When the (001) surface of Au (Fm-3m) (12.4 Å film) is calculated with DFT (PBE), the theoretical electronic band gap is 0.00 eV. In experiments on bulk Au (Fm-3m), the band gap is 0 eV (a metal, no gap).